{"formula": "GaInZnO4", "sg": "No. 160", "case": "cerium substitutional on indium (Ce_In), ordered approximant, 1e20 defects/cc, each with charge +1, excl. free-carrier scattering, directional avg.", "xc": "r2SCAN + T-matrix and Boltzmann transport", "remark": "this method missed its lab check on dopants that give free carriers; the defect's scattering is probably a little low; the real, disordered material conducts heat much less well", "lattice thermal conductivity at 200 K [W/(m K)]": 37.1, "lattice thermal conductivity at 400 K [W/(m K)]": 15.8, "lattice thermal conductivity at 600 K [W/(m K)]": 10.0}